Calculated properties

Formula & Space group & Method & Remark & Result \\
\hline
NiRe₂O₈ & P-3m1 & r2SCAN+rVV10 & - & hole mass (harmonic mean over directions) 3.390 m_e; largest spin moment on one atom 1.707 μB \\
Zr₄Ti₃SnO₁₆ & Pmm2 & r²SCAN & - & hole mass (harmonic mean over directions) 2.685 m_e \\
ScAl₃As₄S₁₆ & I-4 & r2SCAN+D3(BJ)-ATM & - & hole mass (harmonic mean over directions) 1.602 m_e; highest zone-centre vibration of the computed cell 481.1 cm⁻¹ \\
YBiO₄ & I4₁/amd & r2SCAN+rVV10 & doubtful & hole mass (harmonic mean over directions) 1.189 m_e \\
KCl₂ & P-1 & GGA-PBEsol & doubtful & hole mass (harmonic mean over directions) 1.232 m_e \\
Ca4PBr5 & C2/m & GGA-PBEsol & doubtful & hole mass (harmonic mean over directions) 0.788 m_e \\
La₃ScH₄I₈ & Imm2 & r2SCAN+D3(BJ) & - & hole mass (harmonic mean over directions) 1.965 m_e; energy of mixing from LaHI2 and ScHI2 in the P63/mmc structure 25.77 meV/atom \\
Yb6O6SeS2 & P-31m & r²SCAN & - & hole mass (harmonic mean over directions) 0.781 m_e; median energy of the optical transitions 8.010 eV; energy of mixing from Yb2O2Se and Yb2O2S in the P-3m1 structure 4.885 meV/atom \\